TiNiCu [I4mm]; vdW-DF2; near-Fermi-level density of states (DOS, window half-width ≈ 0.2 eV) 0.535 states/eV per atom; mean carrier speed at the Fermi energy 3.313 10⁵ m/s
LiLaAg2 [P4/mmm], +1.6% strain applied along the [110] axis; PBEsol; near-Fermi-level density of states (DOS, window half-width ≈ 0.2 eV) 0.635 states/eV per atom; mean carrier speed at the Fermi energy 5.258 10⁵ m/s
Zr3TiN4 [R-3m], -1% (0001) biaxial strain; PBEsol; near-Fermi-level density of states (DOS, window half-width ≈ 0.2 eV) 0.323 states/eV per atom; strain energy E_s 3.242 meV per atom; mean in-plane stress σ_∥ (positive = tensile) -4.798 GPa
Y2Ni3PCl [R3m]; PBE; near-Fermi-level density of states (DOS, window half-width ≈ 0.2 eV) 0.506 states/eV per atom
Ag; WC; near-Fermi-level density of states (DOS, window half-width ≈ 0.2 eV) 0.276 states/eV per atom; mean carrier speed at the Fermi energy 13.89 10⁵ m/s
HfTiW2Si4 [Pm]; PBEsol; near-Fermi-level density of states (DOS, window half-width ≈ 0.2 eV) 0.635 states/eV per atom
CuIn4 [I4/mmm], -1.5% strain applied along the [100] axis; r2SCAN; near-Fermi-level density of states (DOS, window half-width ≈ 0.2 eV) 0.399 states/eV per atom
NiSi2 [Fm-3m]; PBEsol; near-Fermi-level density of states (DOS, window half-width ≈ 0.2 eV) 0.297 states/eV per atom; mean carrier speed at the Fermi energy 6.634 10⁵ m/s; VRH shear modulus G 54.58 GPa; E_VRH 146.7 GPa; single-crystal elastic constant C11 202.1 GPa; single-crystal elastic constant C12 133.8 GPa
K2HgAs [P63/mmc]; PBEsol; near-Fermi-level density of states (DOS, window half-width ≈ 0.2 eV) 0.684 states/eV per atom
TiTaC [R3m]; PBEsol; near-Fermi-level density of states (DOS, window half-width ≈ 0.2 eV) 0.670 states/eV per atom; mean carrier speed at the Fermi energy 3.613 10⁵ m/s
IrSi [Pm-3m]; PW91; near-Fermi-level density of states (DOS, window half-width ≈ 0.2 eV) 1.155 states/eV per atom
CdGeO2Br2 [Pmm2], 1.5 GPa; PBE+D3 (remark: doubtful); near-Fermi-level density of states (DOS, window half-width ≈ 0.2 eV) 0.026 states/eV per atom
TaCrN2 [Pmm2]; RPBE; near-Fermi-level density of states (DOS, window half-width ≈ 0.2 eV) 0.465 states/eV per atom; mean carrier speed at the Fermi energy 2.464 10⁵ m/s; spin polarisation in the vicinity of the Fermi level -2.36 %; maximum atom-resolved spin moment 0.496 μB
WMoCo6 [P-6m2]; r2SCAN; near-Fermi-level density of states (DOS, window half-width ≈ 0.2 eV) 0.657 states/eV per atom; spin polarisation in the vicinity of the Fermi level 18.07 %; maximum atom-resolved spin moment 0.675 μB
BaLaZn2Ge2 [P-6m2]; RPBE; near-Fermi-level density of states (DOS, window half-width ≈ 0.2 eV) 0.433 states/eV per atom
TiTaGe2 [Cmmm], 5 GPa; PBEsol; near-Fermi-level density of states (DOS, window half-width ≈ 0.2 eV) 0.545 states/eV per atom
MoHfS4 [P-6m2], lattice parameters set to MoReS4 values; LDA; near-Fermi-level density of states (DOS, window half-width ≈ 0.2 eV) 0.191 states/eV per atom
SnPtS2Te2 [P2/m], +0.75% biaxial strain in the (001) plane; PBEsol; near-Fermi-level density of states (DOS, window half-width ≈ 0.2 eV) 0.234 states/eV per atom; strain energy E_s 0.487 meV per atom; mean in-plane stress σ_∥ (positive = tensile) 0.552 GPa
TaVCN [P3m1], +1.5% (10-10) biaxial strain; PBE; near-Fermi-level density of states (DOS, window half-width ≈ 0.2 eV) 0.715 states/eV per atom; mean carrier speed at the Fermi energy 2.707 10⁵ m/s; strain energy E_s 9.966 meV per atom; mean in-plane stress σ_∥ (positive = tensile) 9.825 GPa
ZrTiSi2 [Pmn21], -1% (010) biaxial strain; PBE; near-Fermi-level density of states (DOS, window half-width ≈ 0.2 eV) 0.312 states/eV per atom; strain energy E_s 2.839 meV per atom; mean in-plane stress σ_∥ (positive = tensile) -2.748 GPa
BiSc2InN4 [P4/mmm]; r2SCAN; near-Fermi-level density of states (DOS, window half-width ≈ 0.2 eV) 0.114 states/eV per atom
ScAlTe2H2 [Pmm2], 8 GPa; PBE (remark: doubtful: it relaxed to a cell whose proportions differ from the given one's by over 8%); near-Fermi-level density of states (DOS, window half-width ≈ 0.2 eV) 0.195 states/eV per atom
Ti2V2GeSi [P4mm], lattice parameters set to Hf2V2GeSi values; r2SCAN; near-Fermi-level density of states (DOS, window half-width ≈ 0.2 eV) 0.591 states/eV per atom
BaAu3Ga4 [P4/mmm]; RPBE; near-Fermi-level density of states (DOS, window half-width ≈ 0.2 eV) 0.429 states/eV per atom